[transition-state theory on ωB97M-V//r2SCAN+rVV10] methylated amorphous SiO2 (a model of SiOCH), with 2.8 Si-CH3 and 1.4 OH per nm², tetrakis(dimethylamido)molybdenum adsorbed, 1.45 nm² cell (remark: not checked against measurements; one patch of a glass that a learned potential made; the slab may have a lower form): Arrhenius desorption activation energy of the intact molecule at 250 °C = 0.83 eV, base-10 logarithm of the rate constant for desorption of the intact molecule in s⁻¹ at 150 °C = 8.6, base-10 logarithm of the rate constant for desorption of the intact molecule in s⁻¹ at 250 °C = 10.5, base-10 logarithm of the rate constant for desorption of the intact molecule in s⁻¹ at 350 °C = 11.8, base-10 logarithm of the rate constant for desorption of the intact molecule in s⁻¹ at 450 °C = 12.7